Q: What does r2SCAN give for Gd2S3-type scandia?
A: The structural energy difference relative to the Pbca form is 94.72 meV per atom.

Task: estimate the MS-PBEl result for monoclinic lanthanum tantalate (remark: doubtful: it includes the strain energy of another functional's geometry).
Answer: structural energy difference relative to the Pbca form -17.61 meV per atom